Calculated properties

clean (100) surface of TiN, reaction [C2H6N]* + Ru(PhEt)(Et-chd) → [C2H6N]Ru(PhEt)* + Et-chd (Ru(PhEt)(Et-chd) = (1-ethyl-1,4-cyclohexadiene)(ethylbenzene)ruthenium) at a full inhibitor layer of bis(dimethylamino)dimethylsilane (bound by SiMe2(NMe2)2 → SiC4H12N* + C2H6N*; 1.1 per nm²), cell footprint 1.78 nm²
functional: r2SCAN+rVV10
remark: not checked against measurements; from a constrained structure, not a true saddle
TS energy relative to separated reactants: 2.22 eV

amorphous SiO2 with 4.1 OH/nm², reaction O-H* + HfCl4 → O-HfCl3* + HCl at a full inhibitor layer of 1,2,4-triazole (bound by triazole + OH* → C2H2N3* + H2O; 3.4 per nm²), less one molecule per cell,, cell footprint 1.45 nm²
functional: r2SCAN+rVV10
remark: not checked against measurements; one patch of a glass that a learned potential made; the slab has a lower form
TS energy relative to separated reactants: -0.96 eV
activation energy E_a referenced to the adsorbed state: 0.72 eV
inhibitor-induced shift in transition-state energy (inhibited minus uninhibited surface, each at its best site): -0.23 eV
final-state energy with products adsorbed, relative to reactants at infinite separation: -1.52 eV
ΔE_rxn (separated reactants → separated products): -1.07 eV